First-principles data

Q: What does r2SCAN give for the Ta-Ru-Co compound TaRuCo2 (space group No. 139) (+1.6% biaxial strain parallel to (001))?
A: The perpendicular strain ε⊥ along the (001) normal is -1.442 %.

Q: What does mBJ give for H6InGaN2F6 (space group No. 8) (+1% biaxial strain parallel to (001))?
A: The computed smallest direct gap is 7.842 eV.

Q: What does r2SCAN+D3(BJ) give for the aluminum gallium lead bromide AlGaPbBr6 (space group No. 146) (under uniaxial strain of +1% in the [11-20] direction, other dimensions fixed)?
A: The average distance from each atom to its closest neighbor is 2.449 Å, the minimum first-shell distance around Al is 2.325 Å and the maximum first-shell Al–neighbour separation r_max is 2.434 Å.

Task: estimate the PET-OMat-S (machine-learned potential) result for InSiP (space group No. 160).
Answer: bulk elastic modulus 65 GPa

Q: What does rVV10 give for CoNi2CuSn4 (space group P3m1) (+2.25% shear strain between [0001] and [11-20])?
A: The density of electronic states g(E) within roughly 0.2 eV on either side of the Fermi level is 0.587 states/eV per atom.

Task: estimate the optB88-vdW result for C8H18N2S4 (space group C2/m).
Answer: harmonic average of the effective mass of holes over crystal directions 3.004 mₑ

Q: What does MEAM (force field) give for the Co-Ni compound Co3Ni2 (space group No. 123) (+1.5% biaxial strain parallel to (110))?
A: The energy relative to the unstrained structure is 4.219 meV/atom and the average in-plane stress (tensile positive) is 4.017 GPa.

Q: What does HSE06 give for SrB2S4 (space group No. 87)?
A: The average electron effective mass is 0.46 mₑ.

Task: estimate the MACE-MPA-0+D3(BJ) (machine-learned potential) result for CdClI (space group No. 10).
Answer: formation energy from the elements -1.09 eV atom⁻¹

Task: estimate the HSE12 result for LiAgC2 (space group P-6m2) (-1.5% biaxial strain in the (0001) plane).
Answer: computed energy gap 2.63 eV

Task: estimate the LAK result for the Ir-Ga-Al compound Ir5GaAl4 (space group No. 123) (remark: doubtful: it includes the strain energy of another functional's geometry).
Answer: formation energy from the elements -0.95 eV atom⁻¹

Task: estimate the LDA result for the vanadium cobalt germanide VCo2Ge (space group No. 225).
Answer: magnetization M 0.49 μB per atom